the gas-phase reaction CF3I → CF2I + F
functional: PBE0-D3(BJ)
R(C-F_LG) in the reactant, LG = leaving group: 1.324 Å
summed Wiberg-Mayer bond order to the departing ligand: 0.92
relaxed force constant of the cleaved bond, before cleavage: 570 N/m
Bader fragment charge of the leaving ligand before dissociation: -0.65 e
De (frozen fragment geometries): 499 kJ mol⁻¹